Calculated properties

DFT (PBEsol) gives Ba2 In2 Mn1 O6 [R3̄m] a formation energy of -1.79 eV/atom.